DFT results

formula & space group & theory & remark & energy of mixing from BaSrSi and BaSrGe in the F-43m structure [meV/atom] \\
\hline
Ba$_{2}$Sr$_{2}$SiGe & P$\bar{4}$m2 & PBEsol & - & 0.079 \\
Ba4Sr4SiGe3 & P-43m & LDA & doubtful: it includes the strain energy of another functional's geometry & 0.100 \\